an isolated pair of neutral C and Se atoms (lowest electronic state found, relative to the separate atoms) was studied in scalar-relativistic LDA (remark: not checked against measurements), where its pair potential V(r) at r = 0.4 Å equals 838.5 eV, its pair potential V(r) at r = 0.45 Å equals 598.6 eV, its pair potential V(r) at r = 0.5 Å equals 436.8 eV, its pair potential V(r) at r = 0.6 Å equals 247.2 eV, its pair potential V(r) at r = 0.7 Å equals 149.3 eV and its pair potential V(r) at r = 0.8 Å equals 91.41 eV. the aqueous cleavage of the Ge-O bond of Ge(OH)3-OGeH3 (a cluster model of GeO2) by H3PO4 (3 further explicit waters, etchant at 1 mol/L, associative path) was studied in PBE0-D3(BJ)/SMD//B3LYP-D4 (remark: this method missed its lab check), where its product-complex free energy at 25 °C, referenced to the free reactants equals 10.1 kJ mol⁻¹. The reaction CBr4(g) → CBr3* + Br* (dissociative adsorption; CBr3 goes to the As atom and Br to the Ga atom) at the two atoms of one dimer (bare Ga and bare As) on adsorbate-free GaAs(001) with the c(4×4)α structure (central member of a block of dimers, supercell area 1.28 nm²) was studied in RPBE//r2SCAN+rVV10 (remark: not checked against measurements), where its E_ads of the unreacted molecule (negative = bound) equals 0.19 eV and its energy of the product relative to the separated reactants equals -0.81 eV. Within transition-state theory on rev-vdW-DF2//r2SCAN+rVV10, MoO2Cl2 adsorbed on a full inhibitor layer of acetic acid (bound by AcOH → C2H3O2* + ½ H2; 6.8 per nm²), less one molecule per cell, on clean Co(0001) (1.47 nm² supercell, gas pressure 10 Pa) (remark: not checked against measurements; the inhibitors move aside, over an unknown barrier; with estimated vibrations) is found to have a log10 θ_mol,eq (fractional, non-reactive) at 400 °C of -4.7. Within r2SCAN meta-GGA, an interstitial Sr solute atom in hydrogenated amorphous silicon carbonitride SiCN:H (39% H) (charge state +2, averaged over the lowest-energy site in each cell) (remark: the glass is a bond-switching model) is found to have a Bader charge on the Sr atom of 1.65 e and a M_tot of 0 Bohr magnetons. Within r2SCAN meta-GGA, an H atom (neighbours In at 2.23 Å (which has 5 O); nearest O at 1.76 and 2.51 Å; H at 2.27 Å) at an O vacancy holding two H (charge +1; as two H on metals; the missing O was bonded to 2 In, 1 Ga and 1 Zn; nearest metals Ga at 1.7 Å, Zn at 2.0 Å, In at 2.6 Å, In at 2.9 Å and Ga at 3.1 Å) in low-density a-InGaZnO4 model with ρ = 5.53 g·cm⁻³ (remark: a learned potential made the glass; the structure isn't a minimum in HSE06; this form is never the stable one in HSE06) is found to have a s-channel spin population in the atom's projector augmented-wave sphere of 0.232 electrons. The reaction O-H* + MoO2Cl2 → O-MoOCl2(OH)* on amorphous Ta2O5 with 4.7 OH/nm² (supercell area of 1.27 nm²) was studied in r2SCAN+rVV10 (remark: not checked against measurements; one patch of a glass that a learned potential made; other bonds change too; the slab has a lower form), where its reaction energy from the separated reactants to the adsorbed products, with the surface annealed equals -1.82 eV. Within transition-state theory with Eckart tunneling on r2SCAN-D4//ωB97X-D3(BJ), the reaction of Zn(CH3)2 with HI to form Zn(CH3)I and CH4 in the gas phase (remark: the same calculation in ωB97M-V missed its lab check on rates) is found to have a log10 rate constant (cm3 molecule-1 s-1, 100 °C, high-P limit) of -14.2, a log10 rate constant (cm3 molecule-1 s-1, 200 °C, high-P limit) of -13.8, a log10 rate constant (cm3 molecule-1 s-1, 300 °C, high-P limit) of -13.6 and a log10 rate constant (cm3 molecule-1 s-1, 400 °C, high-P limit) of -13.4. Tl substituting for Ga at an intrinsic stacking fault (ISF) on (111) in gallium(III) phosphide (space group F-43m) (net charge 0 e) was studied in r2SCAN (VASP) (remark: not checked against measurements), where its segregation energy at the site closest to the fault plane (negative = bound) equals -0.043 eV. *BHF2 → *BHF + *F over Mo(110) was studied in harmonic transition-state theory on rev-vdW-DF2 (remark: this method missed its lab check on barriers), where its log10 k_f(200 °C) in s⁻¹ equals 9.9, its log10 k_f(300 °C) in s⁻¹ equals 10.5, its log10 k_f(400 °C) in s⁻¹ equals 10.9, its log10 of the reverse reaction rate per site in s⁻¹ at unit coverages and 300 °C equals 7.1 and its log10 of the probability of reaction per surface impingement from the gas at 300 °C equals 0.0. Within r2SCAN-D4//rev-vdW-DF2, solid W(C11H19N2)2(NtBu)2 (C11H19N2 has SMILES CC(C)(C)c1cc(C(C)(C)C)[n-]n1) (molecular crystal, space group P21/c, 4 formula units per primitive cell) (remark: the same calculation in rev-vdW-DF2 missed its lab check on differences between like compounds) is found to have an energy of sublimation in the static-lattice approximation of 129.9 kJ mol⁻¹, a latent heat of sublimation at 298 K, estimated by subtracting 2RT from the static energy of 124.9 kJ mol⁻¹ and a D4 dispersion correction to the static sublimation energy of 102.2 kJ mol⁻¹. Within r2SCAN meta-GGA, an O vacancy holding one H (charge 0; as H on metal; the missing O was bonded to 3 Ga; nearest metals Ga at 1.6 Å, Ga at 1.9 Å, Ga at 2.1 Å, Ga at 3.6 Å and Ga at 3.6 Å) in amorphous ternary oxide containing gallium and zinc in a mole ratio of 2 to 1 (remark: not checked against measurements; a learned potential made the glass; this form is never the stable one in HSE06) is found to have a standard deviation of the full EPR spectrum due to In, Ga and H hyperfine splittings of 71.2 mT, a root-mean-square width of the entire electron spin resonance spectrum arising from indium, gallium and hydrogen hyperfine interactions (neglecting the nucleus that broadens it most) of 47.3 mT and a spin delocalization (participation ratio, fraction of the ~170-atom cell) of 0.049. Within HSE06-D3(BJ)//r2SCAN+rVV10, the reaction [C5H7O2]* + Mo(NMe2)4 → NMe2* + [C5H7O2]Mo(NMe2)3* (Mo(NMe2)4 = tetrakis(dimethylamido)molybdenum) at a full inhibitor layer of acetylacetone (enol) (bound by Hacac + OH* → C5H7O2* + H2O; 3.6 per nm²) on amorphous Al2O3 with 7.2 OH/nm² (supercell area of 1.11 nm²) (remark: not checked against measurements; in the adsorbed product the ligand only bridges to the surface; one patch of a glass that a learned potential made; the slab has a lower form) is found to have a ΔE, separated reactants → adsorbed products of 1.82 eV. MoCl5 adsorbed on a full inhibitor layer of 1,3-dimethylimidazol-2-ylidene (bound by IMe → C5H7N2* + ½ H2; 3.4 per nm²) on bare TiN(100) (1.78 nm² cell, gas at 10 Pa) was studied in transition-state theory on rev-vdW-DF2//r2SCAN+rVV10 (remark: not checked against measurements; with estimated vibrations), where its log10 θ_mol,eq (fractional, non-reactive) at 400 °C equals 0.0. Within PBEsol on HSE06 geometries, Al on the N site in aluminum nitride (charge -1, spin 1/2, about Cs symmetry, nucleus: Al with 4 Al at 2.25 to 2.27 Å, part of the defect and with the most spin) is found to have a ²⁷Al quadrupolar coupling constant of 22.6 MHz and an atomic spin population (Voronoi partitioning) of 0.361 electrons. H_O (one H on an O site) in amorphous In-Sn-Zn oxide with In:Sn:Zn = 3:1:2 was studied in HSE06 (relaxed in HSE06) (remark: a learned potential made the glass; not checked against measurements; in r2SCAN it would probably ionise first at some sites), where its standard deviation over sites of the lowest single-hop barrier, charge +1, from H on metal to a hydroxyl equals 0.56 eV and its lowest single-hop barrier, standard deviation over sites (q = +1, H moves among the metals) equals 0.75 eV. An O atom (bonded to 1 In and 3 Zn at 1.93 to 2.32 Å) in amorphous oxide with a metal composition of In:Ga:Zn = 4:2:3 (undefected host, quenched structure no. 4) was studied in r2SCAN meta-GGA (remark: such values missed their lab check; a learned potential made the glass), where its ¹⁷O quadrupole coupling constant (C_Q) equals 3.09 MHz and its η_Q equals 0.87. the reactant complex of the gas-phase abstraction Ru(C6H6)(chd) + Cl → Ru(cyclo[CH2CHCHCHCHCH])(C6H6) + HCl (doublet; chd: 1,3-cyclohexadiene) was studied in ωB97X-D3(BJ), where its molar entropy at 298 K and 1 bar referenced to the isolated reactants equals -99.5 J/(mol K), its Ru–Cl bond length (additional bond between the reactants) equals 2.31 Å, its Mayer bond order of the additional Ru–Cl bond between the two reactants equals 0.82, its Hirshfeld charge of the first reactant fragment equals 0.38 e and its α minus β electron population on the first reactant's atoms equals 0.93. gaseous CHClBr2 (name: dibromochloromethane) was studied in CCSD(T)//ωB97X-D3(BJ), where its first vertical ionization energy equals 10.60 eV. monoclinic (P21/c) ZrO2 with N on 3.12% of the anion sites and H on 3.12% of the anion sites (no applied stress or strain, modeled with a Zr32O60N2H2 cell) was studied in DFT (PBEsol) (remark: not checked against measurements), where its shortest lattice parameter of the pseudocubic cell equals 5.140 Å, its middle pseudocubic lattice parameter equals 5.201 Å and its max(a_pc, b_pc, c_pc) equals 5.303 Å. Within r2SCAN meta-GGA, an O atom (bonded to 1 Ga and 2 Zn; to 2 Ga and 2 Zn without the defect; 2.58 Å from the defect) at an O vacancy holding one H (charge +1; as H on metal; the missing O was bonded to 2 Ga and 2 Zn; nearest metals Ga at 1.9 Å, Zn at 2.0 Å, Zn at 2.3 Å, Ga at 2.4 Å and Ga at 3.2 Å) in amorphous ternary oxide containing gallium and zinc in a mole ratio of 5 to 1 (remark: such values missed their lab check; a learned potential made the glass) is found to have a ¹⁷O quadrupole coupling constant (C_Q) of 5.32 MHz and a η_Q of 0.55. Within PBEsol ΔSCF on HSE06 geometries, an Al atom (bonded to 5 O at 1.73 to 2.13 Å; 0.2 Å into the amorphous SiO2 from the SiO2/Al2O3 interface nearest the channel's lower face) in a stack of Si(001)/SiO2/Al2O3 stack (remark: atoms' shifts narrowly missed their lab check; one small model of the interface; the frozen core made Al's shifts 12% off in test molecules; includes this model's interface dipole) is found to have an Al 2p binding energy shift relative to the average inside the amorphous Al2O3 of 0.06 eV, an initial-state (IS) term of the Al 2p core-level shift (CLS) with the mean line inside the amorphous Al2O3 taken as zero of 0.11 eV and a final-state contribution to the Al 2p core-level shift relative to the mean line inside the amorphous Al2O3 of -0.05 eV. Substitutional Mo on the Hf site in m-hafnia (net charge +2 e) was studied in HSE06 hybrid DFT, where its shortest Mo–O interatomic distance equals 1.81 Å, its spring constant for stretching between molybdenum and the closest oxygen atom equals 16.9 eV/Å², its Mo–O distance to the 2nd nearest O atom equals 1.86 Å, its Mo–O stretching force constant for the 2nd nearest O atom equals 11.0 eV/Å², its distance between Mo and its 3rd closest O neighbor equals 1.94 Å and its spring constant for stretching between molybdenum and the 3rd closest oxygen atom equals 7.4 eV/Å². Within DFT (PBEsol), Ta-site Mn impurity at the screw dislocation (b = 1/2⟨111⟩) in tantalum metal (space group Im-3m) (dislocation with b = 1/2⟨111⟩ lying along ⟨111⟩, defect–image distance 8.5 Å along the line) is found to have a d_NN(Mn) at the dislocation core of 2.64 Å, a Löwdin charge on Mn at the dislocation core of 0.35 e, a distance of the lowest-energy site from the dislocation core centre of 5.8 Å and a percentage excess in Voronoi volume at its preferred site in the pristine core of -0.3 %.